Computed values

| formula | symmetry | functional | result |
|---|---|---|---|
| TiSnO4 | I-4m2 | r²SCAN shifted to the HSE06 gap | onset of direct absorption at 1 per μm 4.32 eV; calculated onset above band gap 0.36 eV; onset of direct absorption at 10 per μm 4.44 eV; direct absorption at 589 nm 0.00 per μm; efficiency of an ideal solar cell 0.5 μm thick by direct absorption 0.0 % |
| Fr2HgPdCl6 | I4/mmm | r²SCAN+rVV10 | hole mass (in the ab plane) 2.1 m_e; hole mass (along c) 0.59 m_e |
| AuPd5Y2 | #139 | DFT-r2SCAN | elastic constant (C11) 231 GPa; elastic constant (C12) 79.4 GPa; elastic constant (C13) 105 GPa; elastic constant (C33) 206 GPa; elastic constant (C44) 73.3 GPa; elastic constant (C66) 52.1 GPa |
| Al3GaAg4Ca2 | #115 | DFT-r2SCAN | absorption of a small sphere in water (400 to 700 nm) 32 μm²/μm³; absorption of a small sphere in water (700 to 1350 nm) 3.6 μm²/μm³ |
| VAlGd3S7 | #173 | DFT-r2SCAN | Curie Weiss temperature -34 K |
| Ir4MgLa2Sb3 | #115 | DFT-r2SCAN | volume 21 Å³/atom |
| SnAu2Sr3 | #123 | DFT-r2SCAN | interband ε2 (3 eV) 6.8; interband ε2 (5 eV) 4.2 |
| Pb6S5 | #12 | r²SCAN+rVV10 | plasma frequency 0.95 eV; rms Fermi velocity 4.41 ×10⁵ m/s; resistivity times mean free path 261 ×10⁻¹⁶ Ω m²; lowest plasma frequency 0.79 eV; highest plasma frequency 1.10 eV; resistivity times mean free path along best axis 215 ×10⁻¹⁶ Ω m² |
| Ag3InAl | P21/c | DFT-r2SCAN | mean Bader basin volume (Ag) 18.9 Å³; mean Bader basin volume (In) 19.2 Å³; mean Bader basin volume (Al) 13.8 Å³ |
| Ba2Mg6PdGa | R-3m | DFT-r2SCAN | unscreened plasma energy of free electrons 2.58 eV; least unscreened plasma energy over polarisations 2.31 eV; lowest plasmon 9.47 eV; plasmonic quality −ε1/ε2 at 633 nm 0.32; sunlight absorbed by an opaque piece 39 %; daylight through a 10 nm film 25 % |
| PuYBr5 | #11 | DFT-HSE06 | calculated band gap 0.5 eV |
| GaNiCoSc | #216 | DFT-r2SCAN | interband ε2 (3 eV) 9.6; interband ε2 (5 eV) 12 |
| BaAt2 | P-62m | r²SCAN+rVV10 | formation energy -1.8 eV/atom |
| Al5Co2Sr | #71 | DFT-r2SCAN | volume 17 Å³/atom |
| Mg4Y2Ca3 | #164 | DFT-r2SCAN | states at the Fermi level 0.91 per eV per atom |
| Fr2BrCl | #166 | r²SCAN+rVV10 | electron density of states mass 0.35 m_e; effective density of conduction states at 300 K 5.1e+18 per cm³; distance to the next conduction band 2.23 eV; hole mass 4.2 m_e; hole density of states mass 18 m_e; effective density of valence states at 300 K 1.9e+21 per cm³ |
| NbYSr2O6 | #12 | DFT-r2SCAN | bulk over shear modulus 2.08; longitudinal sound speed 6.75 km/s; transverse sound speed 3.65 km/s; mean sound speed 4.08 km/s; Debye temperature 502 K; minimum lattice thermal conductivity 1.3 W/(m K) |
| Rh4HfLa2As3 | #115 | DFT-r2SCAN | states at the Fermi level 0.56 per eV per atom |
| CaNa2I2Br2 | #12 | r²SCAN+rVV10 shifted to the HSE06 gap | refractive index at 589 nm (along b) 1.84; refractive index at 589 nm (at 12° from a) 1.84; refractive index at 589 nm (at 36° from c) 1.90 |
| PdCaBaSi3 | #69 | DFT-r2SCAN | nearest neighbours (Pd–Si) 2.34 Å; nearest neighbours (Si–Si) 2.37 Å; nearest neighbours (Ca–Si) 3.31 Å; nearest neighbours (Ba–Pd) 3.35 Å |
| PtRhNiCo | #119 | DFT-r2SCAN | elastic constant (C11) 333 GPa; elastic constant (C12) 157 GPa; elastic constant (C13) 195 GPa; elastic constant (C33) 310 GPa; elastic constant (C44) 152 GPa; elastic constant (C66) 133 GPa |
| La5AgAl4 | P4/mmm | DFT-r2SCAN | volume 28 Å³/atom |
| Sn3Pd4ScCa2 | #115 | DFT-r2SCAN | width of hyperbolic range 0.00 eV; mean interband ε2 from 800 to 2500 nm 39 |
| InVNb2 | #123 | DFT-r2SCAN | states at the Fermi level 0.54 per eV per atom |